Calculated properties

| formula | space group | method | remark | cell parameter a [Å] | c-axis length [Å] | average distance from the Pd site to its 6 nearest neighbors [Å] |
|---|---|---|---|---|---|---|
| potassium cobalt palladium fluoride (K₂CoPdF₆) | P4/mmm, #123 | DFT (PBEsol) | doubtful: a missing or small moment may come from starting with too little spin, or none | 4.116 | 8.426 | 2.134 |